Computed values

| Crystal | Space group | Functional | Spin-splitting energy ΔE (VB) [meV] | Valence-band spin-splitting constant [eV Å] | Conduction-band spin splitting [meV] | Conduction-band spin-splitting constant α [eV Å] |
|---|---|---|---|---|---|---|
| C2H3Cl3GaN | Pnma | r2SCAN+SOC | 0.00 | 0.00 | 0.00 | 0.00 |